{"formula": "Sn2Si4C3Ge3", "sg": "P3m1", "xc": "PET-OMAD-S (machine-learned potential)", "elastic constant C44 [GPa]": 43.02, "Poisson's ratio (Hill average)": 0.277, "Vickers hardness (empirical estimate) [GPa]": 8.042}
{"formula": "ordered Sn0.2Si0.8C", "sg": "R3m", "case": "Bi on the Si site (site 3 of 4), 1 out of 16", "xc": "DFT (PBEsol)", "lattice constant a [Å]": 3.208, "lattice constant c [Å]": 39.45, "mean distance from the doped site to its 4 nearest neighbours [Å]": 2.174, "change in volume per atom [%]": 2.877}
{"formula": "Al5GeH18", "sg": "C2", "case": "far pair", "xc": "rSCAN", "remark": "doubtful: it includes the strain energy of another functional's geometry", "interaction energy of the pair (negative for attraction) [eV]": -0.638}
{"formula": "SnGeS2", "sg": "Pmc21", "case": "sheet, 1 layer", "xc": "DFT (LDA)", "formation energy [eV/atom]": -0.37}